First-principles data

Compound, Symmetry, System, Theory, Cell volume per atom [Å^3/atom]
Al2 Co1 Ga1, "Cmcm, #63", under biaxial strain of -2% in the (010) plane, PET-OMat-S (machine-learned potential), 14.0